RPBE predicts that Ta diffusion along the Σ5(210)[001] STGB in fcc Ir (remark: the same calculation in r2SCAN missed its lab check) has an Ea along [001], with any defect formation energy included of 2.79 eV, an Ea along [1-20], with any defect formation energy included of 2.83 eV, a change in diffusion activation energy from bulk to boundary (direction of lowest activation energy) of -1.32 eV and a ΔQ + E_seg for the direction of lowest activation energy, with ΔQ = Qgb − Q_bulk of -1.48 eV.
PBEsol predicts that nitrogen diffusion in bulk body-centered cubic tungsten (remark: the same calculation in r2SCAN missed its lab check) has an activation energy for diffusion (including any defect formation energy) of 0.76 eV.
PBEsol predicts that F diffusion along the coincidence interface of Ru(0001) with Si-terminated 3C-SiC(111) (matched at 4:3 surface cells, rotated by 30°, SiC strained by 1.4% and 1.4%) (remark: the same calculation in r2SCAN missed its lab check; an idealized interface) has an Ea along [2-1-10], with any defect formation energy included of 1.47 eV and an Ea along [01-10], with any defect formation energy included of 1.47 eV.
PBEsol gives Ta diffusion along the coincidence interface of Rh(111) with Ti-terminated TiN(111) (matched at 16:13 surface cells, rotated by 13.9°, TiN strained by -0.4% and -0.4%) (remark: the same calculation in r2SCAN missed its lab check; an idealized interface; metastable, as the host can rebuild around the defect) an Ea along [-101], with any defect formation energy included of 3.55 eV, an Ea along [1-21], with any defect formation energy included of 3.55 eV, a change in diffusion activation energy from bulk to boundary (direction of lowest activation energy) of -0.51 eV and a ΔQ + E_seg for the direction of lowest activation energy, with ΔQ = Qgb − Q_bulk of -0.39 eV.
PBEsol gives grain-boundary diffusion of Cl along the (10-12)[1-210] symmetric tilt boundary of hcp Ru (remark: the same calculation in r2SCAN missed its lab check) an Ea along [1-210], with any defect formation energy included of 2.11 eV, an Ea along [10-1-1], with any defect formation energy included of 3.64 eV, a change in diffusion activation energy from bulk to boundary (direction of lowest activation energy) of -1.96 eV and a ΔQ + E_seg for the direction of lowest activation energy, with ΔQ = Qgb − Q_bulk of -3.05 eV.
r²SCAN gives C diffusion along the coincidence interface of Cu(111) with Mo(110) (matched at 10:8 surface cells, rotated by 5.3°, Mo strained by 0.3% and -1.7%) (remark: this method missed its lab check; an idealized interface) an Ea along [-101], with any defect formation energy included of 1.13 eV, an Ea along [1-21], with any defect formation energy included of 1.44 eV, a change in diffusion activation energy from bulk to boundary (direction of lowest activation energy) of -0.03 eV and a ΔQ + E_seg for the direction of lowest activation energy, with ΔQ = Qgb − Q_bulk of -2.03 eV.
r²SCAN predicts that ruthenium interfacial diffusion at the coincidence-lattice interface of Cu(111) against N-terminated WC-type TaN(0001) (matched at 4:3 surface cells, rotated by 30°, TaN strained by -0.6% and -0.6%) (remark: this method missed its lab check; an idealized interface) has an Ea along [-101], with any defect formation energy included of 1.72 eV, an Ea along [1-21], with any defect formation energy included of 1.72 eV, a change in diffusion activation energy from bulk to boundary (direction of lowest activation energy) of -0.67 eV and a ΔQ + E_seg for the direction of lowest activation energy, with ΔQ = Qgb − Q_bulk of -0.92 eV.
HSE06 gives Ge self-diffusion in bulk diamond-cubic Ge (charge 0) (remark: not checked against measurements) an activation energy for diffusion (including any defect formation energy) of 3.66 eV.
r²SCAN predicts that In diffusion along the coincidence interface between Ir (111) and the O-terminated (0001) face of α-quartz SiO2 (matched at 13:4 surface cells, rotated by 13.9°, SiO2 strained by -0.4% and -0.4%) (remark: this method missed its lab check; an idealized interface; metastable, as the host can rebuild around the defect; may depend on the cell's width) has an Ea along [-101], with any defect formation energy included of 1.72 eV, an Ea along [1-21], with any defect formation energy included of 1.72 eV, a change in diffusion activation energy from bulk to boundary (direction of lowest activation energy) of -2.22 eV and a ΔQ + E_seg for the direction of lowest activation energy, with ΔQ = Qgb − Q_bulk of -4.21 eV.
PBEsol gives Ti diffusion along the Σ3(111)[1-10] symmetric tilt GB in fcc Al (remark: the same calculation in r2SCAN missed its lab check) an Ea along [1-10], with any defect formation energy included of 2.20 eV, an Ea along [11-2], with any defect formation energy included of 2.20 eV, a change in diffusion activation energy from bulk to boundary (direction of lowest activation energy) of -0.06 eV and a ΔQ + E_seg for the direction of lowest activation energy, with ΔQ = Qgb − Q_bulk of -0.08 eV.
PBEsol gives bulk diffusion of S in Rh (remark: the same calculation in r2SCAN missed its lab check) an activation energy for diffusion (including any defect formation energy) of 2.50 eV.
RPBE gives P transport along the coincidence interface of Rh(111) with α-Al2O3(0001), Al-terminated (matched at 3:1 surface cells, rotated by 30°, Al2O3 strained by -2.2% and -2.2%) (remark: the same calculation in r2SCAN missed its lab check; an idealized interface; the cell's two interfaces act on each other across the thin layer) an Ea along [-101], with any defect formation energy included of 1.27 eV, an Ea along [1-21], with any defect formation energy included of 1.27 eV, a change in diffusion activation energy from bulk to boundary (direction of lowest activation energy) of -0.63 eV and a ΔQ + E_seg for the direction of lowest activation energy, with ΔQ = Qgb − Q_bulk of -1.53 eV.
RPBE gives cobalt diffusion along the Σ11 (332)[1-10] symmetric tilt grain boundary in face-centered cubic copper (remark: the same calculation in r2SCAN missed its lab check) an Ea along [1-10], with any defect formation energy included of 1.16 eV, an Ea along [11-3], with any defect formation energy included of 1.34 eV, a change in diffusion activation energy from bulk to boundary (direction of lowest activation energy) of -0.68 eV and a ΔQ + E_seg for the direction of lowest activation energy, with ΔQ = Qgb − Q_bulk of -0.68 eV.
RPBE gives Ti diffusion along the Σ13 symmetric tilt grain boundary of bcc Mo with boundary plane (431) and tilt axis [-111] (remark: the same calculation in r2SCAN missed its lab check) an Ea along [-111], with any defect formation energy included of 2.92 eV, an Ea along [2-57], with any defect formation energy included of 2.98 eV, a change in diffusion activation energy from bulk to boundary (direction of lowest activation energy) of -1.17 eV and a ΔQ + E_seg for the direction of lowest activation energy, with ΔQ = Qgb − Q_bulk of -1.22 eV.
r²SCAN predicts that O diffusion along the Σ5 (210)[001] symmetric tilt grain boundary in bcc Nb (remark: this method missed its lab check) has an Ea along [001], with any defect formation energy included of 1.09 eV, an Ea along [1-20], with any defect formation energy included of 1.54 eV, a change in diffusion activation energy from bulk to boundary (direction of lowest activation energy) of -0.01 eV and a ΔQ + E_seg for the direction of lowest activation energy, with ΔQ = Qgb − Q_bulk of -0.35 eV.
PBEsol gives Ti interface diffusion at the Cu(111) ∥ β-Si3N4(0001) CSL interface (matched at 9:1 surface cells, rotated by 0°, Si3N4 strained by -0.3% and -0.3%) (remark: the same calculation in r2SCAN missed its lab check; an idealized interface) an Ea along [-101], with any defect formation energy included of 1.56 eV and an Ea along [1-21], with any defect formation energy included of 1.56 eV.
r²SCAN predicts that H diffusion along the coincidence interface of Ru(0001) with Ti(0001) (matched at 16:13 surface cells, rotated by 13.9°, Ti strained by 2.2% and 2.2%) (remark: this method missed its lab check; an idealized interface; metastable, as the host can rebuild around the defect; the defect probably lies lower away from the interface) has an Ea along [2-1-10], with any defect formation energy included of 0.48 eV, an Ea along [01-10], with any defect formation energy included of 0.48 eV, a change in diffusion activation energy from bulk to boundary (direction of lowest activation energy) of -0.04 eV and a ΔQ + E_seg for the direction of lowest activation energy, with ΔQ = Qgb − Q_bulk of -0.61 eV.
RPBE gives N diffusion along the coincidence interface of Mo(110) with TiN(001) (matched at 12:10 surface cells, rotated by 26.2°, TiN strained by -1.9% and -4.1%) (remark: the same calculation in r2SCAN missed its lab check; an idealized interface) an Ea along [-111], with any defect formation energy included of 1.50 eV, an Ea along [1-12], with any defect formation energy included of 1.55 eV, a change in diffusion activation energy from bulk to boundary (direction of lowest activation energy) of 0.82 eV and a ΔQ + E_seg for the direction of lowest activation energy, with ΔQ = Qgb − Q_bulk of -1.30 eV.